Calculated properties

We ran SevenNet-0 (machine-learned potential) on AuCo4NiSn2 (space group Amm2) (remark: without LO-TO splitting) and found that its highest optical phonon frequency at Γ is 205 1/cm.
We ran PBEsol+U on Sr2CrTaO6 (space group I4/m) (remark: not the ground state) and found that its largest local magnetic moment (spin contribution) is 2.759 μ_B.
We ran DFT (PBEsol) on Na2Cu2CrTe4 (space group C2/m) and found that its DOS near EF (about ±0.2 eV) is 0.291 states/eV per atom, its spin polarisation of the electronic states near the Fermi level is 15.60 % and its largest local magnetic moment (spin contribution) is 3.019 μ_B.
When RbClF6 (space group R-3m) is calculated with DFT (LDA), the hole effective mass (harmonic mean over directions) is 3.883 m_0.